First-principles data

[r2SCAN+rVV10] MgAg(111) on top of NaYS2(0001) (remark: this method failed a lab check: work of separation): work of separation = 0.76 J/m²
[r2SCAN+rVV10] Fe3Si(110) on top of Sb2S3(100) (remark: this method failed a lab check: work of separation): work of separation = 1.91 J/m²
[r2SCAN+rVV10] Zn(0001)/Li-terminated γ-LiAlO2-type LiAlO2(101) (remark: this method failed a lab check: a work of adhesion's change between two substrates): work of separation = 0.54 J/m², work of adhesion (at most twice the metal's surface energy) = 0.54 J/m², contact angle = 94 degrees
[r2SCAN+rVV10] CeO2(111) on top of BAs(111)B: work of separation = 1.33 J/m², shortest distance across = 1.23 Å, interface dipole = -1.10 eV